| Formula | Case | Method | Remark | Result |
|---|---|---|---|---|
| amorphous Si₃N₄ with surface densities of 4.3 NH₂ and 4.3 NH per nm² | reaction Mo(CO)6 → Mo(CO)5* + CO at a full inhibitor layer of hexafluoroacetylacetone (enol) (bound by Hhfac + NH2* → C5HO2F6* + NH3; 1.7 per nm²), 1.16 nm² cell, gas at 10 Pa | transition-state theory on ωB97M-V//r²SCAN+rVV10 | not checked against measurements; its edge-sharing tetrahedra may be unusually reactive; one patch of a glass that a learned potential made; the slab has a lower form; with estimated vibrations | log10 of net reaction events per site per second at 150 °C, disregarding competing reactions -19.3; log10 of net reaction events per site per second at 250 °C, disregarding competing reactions -15.7; log10 of net reaction events per site per second at 350 °C, disregarding competing reactions -13.2 |
| amorphous SiO2 with 4.1 OH per nm² | reaction Ru(tmm)(CO)3 → Ru(tmm)(CO)2* + CO (Ru(tmm)(CO)3 = tricarbonyl(trimethylenemethane)ruthenium) at a full inhibitor layer of butyltrihydroxysilane (bound by Si(nBu)(OH)3 + H* → SiC4H11O2* + H2O; 2.8 per nm²), less one molecule per cell,, 1.45 nm² cell, gas at 10 Pa | transition-state theory on HSE06-D3(BJ)//r²SCAN+rVV10 | not checked against measurements; one patch of a glass that a learned potential made; the slab has a lower form; with estimated vibrations | log10 of net reaction events per site per second at 150 °C, disregarding competing reactions -15.8; log10 of net reaction events per site per second at 250 °C, disregarding competing reactions -13.1; log10 of net reaction events per site per second at 350 °C, disregarding competing reactions -11.3 |
| bare Ru(0001) slab | reaction Ru(dmpd)2 → C14H21Ru* + H* (by C-H scission; Ru(dmpd)2 = bis(2,4-dimethylpentadienyl)ruthenium) at a full inhibitor layer of (dimethylamino)trimethylsilane (bound by SiMe3(NMe2) → SiC5H14N* + ½ H2; 1.9 per nm²), less one molecule per cell,, 1.57 nm² cell, gas at 10 Pa | transition-state theory on r²SCAN+rVV10 | not checked against measurements; the inhibitors move aside, over an unknown barrier; with estimated vibrations | log10 of net reaction events per site per second at 150 °C, disregarding competing reactions 4.2; log10 of net reaction events per site per second at 250 °C, disregarding competing reactions 4.1; log10 of net reaction events per site per second at 350 °C, disregarding competing reactions 4.1 |
| bare Cu(111) slab | reaction Mo(NMe2)4 → Mo(NMe2)3* + NMe2* (Mo(NMe2)4 = tetrakis(dimethylamido)molybdenum), 0.88 nm² cell, gas at 10 Pa | transition-state theory on rev-vdW-DF2//r²SCAN+rVV10 | this method missed its lab check on sticking probabilities; crowded by its periodic images; the product can fall back, so it assumes a further step that takes 1 s; the saddle may be that of another motion | log10 of net reaction events per site per second at 150 °C, disregarding competing reactions -0.9; log10 of net reaction events per site per second at 250 °C, disregarding competing reactions -3.8; log10 of net reaction events per site per second at 350 °C, disregarding competing reactions -5.8; log10 of net reaction events per site per second at 450 °C, disregarding competing reactions -7.1 |